DFT results

Formula & Symmetry & Case & Theory & Result \\
\hline
CoNiGeSi & Pmm2, No. 25 & uniaxial strain ε = -1.5% along [100] & DFT-PBEsol & lattice constant a 2.886 Å; lattice constant b 3.402 Å; lattice constant c 14.39 Å; density 7.695 g/cm³; mean distance to the nearest neighbour 2.344 Å; shortest distance from Ge to its first shell of neighbours 2.377 Å \\
ordered Sn0.75Ge0.25O & Cm, No. 8 & - & rev-vdW-DF2 & lattice constant a 5.025 Å; lattice constant b 4.622 Å; lattice constant c 11.84 Å; density 5.955 g/cm³; mean distance to the nearest neighbour 2.082 Å; β of the conventional cell 91.31 ° \\